Simulation summary

At the r²SCAN level, La5AlSn2 (I4/mcm) shows a mean Bader basin volume (La) of 28.8 Å³, a mean Bader basin volume (Al) of 40.2 Å³ and a mean Bader basin volume (Sn) of 38.2 Å³. According to r²SCAN+rVV10, orthorhombic TeSe (Fddd) has a mean Bader basin volume (Te) of 40.7 Å³ and a mean Bader basin volume (Se) of 36.5 Å³. According to r²SCAN, rhombohedral Sc3Zn7Ga2 intermetallic (R-3m) has a mean Bader basin volume (Sc) of 12.8 Å³, a mean Bader basin volume (Zn) of 17.5 Å³ and a mean Bader basin volume (Ga) of 18.1 Å³. At the r²SCAN level, Zr2Rh2Ag (P4/mbm) shows a mean Bader basin volume (Zr) of 13.7 Å³, a mean Bader basin volume (Rh) of 21.2 Å³ and a mean Bader basin volume (Ag) of 20.9 Å³. According to r²SCAN, orthorhombic La2NCl3 (Ibam) has a mean Bader basin volume (La) of 21.2 Å³, a mean Bader basin volume (N) of 15.3 Å³ and a mean Bader basin volume (Cl) of 30.2 Å³. According to r²SCAN+rVV10, monoclinic sodium lanthanum tin selenide NaLaSn2Se4 (P2/m) has a mean Bader basin volume (Na) of 9.7 Å³, a mean Bader basin volume (La) of 22.4 Å³, a mean Bader basin volume (Sn) of 23.9 Å³ and a mean Bader basin volume (Se) of 35.3 Å³. At the r²SCAN level, La8Co3Pt (P1) shows a mean Bader basin volume (La) of 30.2 Å³, a mean Bader basin volume (Co) of 23.1 Å³ and a mean Bader basin volume (Pt) of 31.5 Å³. According to r²SCAN, monoclinic nickel ruthenium telluride NiRuTe4 (P21/c) has a mean Bader basin volume (Ni) of 13.4 Å³, a mean Bader basin volume (Ru) of 17.7 Å³ and a mean Bader basin volume (Te) of 26.3 Å³. According to r²SCAN, monoclinic Hf3Fe2Ga4 intermetallic (C2/m) has a mean Bader basin volume (Hf) of 15.0 Å³, a mean Bader basin volume (Fe) of 15.1 Å³ and a mean Bader basin volume (Ga) of 18.2 Å³. According to r²SCAN+rVV10, Ba3AgPuS6 (R-3c) has a mean Bader basin volume (Ag) of 21.8 Å³, a mean Bader basin volume (Ba) of 26.6 Å³, a mean Bader basin volume (Pu) of 17.0 Å³ and a mean Bader basin volume (S) of 29.6 Å³. According to r²SCAN, cubic strontium iridium silicide SrIrSi (P213) has a mean Bader basin volume (Sr) of 19.2 Å³, a mean Bader basin volume (Ir) of 32.8 Å³ and a mean Bader basin volume (Si) of 16.0 Å³. At the r²SCAN level, tetragonal yttrium ruthenium aluminum silicide Y2Ru5AlSi2 (P4/mbm) shows a mean Bader basin volume (Y) of 13.5 Å³, a mean Bader basin volume (Ru) of 20.2 Å³, a mean Bader basin volume (Al) of 8.4 Å³ and a mean Bader basin volume (Si) of 10.5 Å³. According to r²SCAN, Mo3Ga8 (C2/m) has a mean Bader basin volume (Mo) of 16.8 Å³ and a mean Bader basin volume (Ga) of 14.4 Å³. According to r²SCAN, monoclinic calcium rhodium germanide Ca4RhGe (C2/c) has a mean Bader basin volume (Ca) of 18.1 Å³, a mean Bader basin volume (Rh) of 42.4 Å³ and a mean Bader basin volume (Ge) of 54.8 Å³. At the r²SCAN level, rhombohedral Y3Ir8Cu intermetallic (R3m) shows a mean Bader basin volume (Y) of 13.7 Å³, a mean Bader basin volume (Ir) of 19.2 Å³ and a mean Bader basin volume (Cu) of 13.7 Å³. At the r²SCAN level, trigonal Sc3Rh2Ir intermetallic (P-3m1) shows a mean Bader basin volume (Sc) of 9.9 Å³, a mean Bader basin volume (Rh) of 22.2 Å³ and a mean Bader basin volume (Ir) of 25.4 Å³.